DFT results

PBEsol+U gives Gd2Si2O7 in C2/m a conduction-band effective mass of 0.51 mₑ.
r2SCAN predicts that InAuI2 in C2/m, monoclinic has a volume per atom of 40.3 Å3/atom.